Q: What does r²SCAN give for TaNbCu3In3 [P4mm, No. 99]?
A: The lowest optical phonon at the zone centre (negative if imaginary) is 50.60 cm⁻¹.

Task: estimate the SevenNet-l3i5 (machine-learned potential) result for NiLa3O [Pm-3m, No. 221].
Answer: lowest optical phonon at the zone centre (negative if imaginary) -46.16 cm⁻¹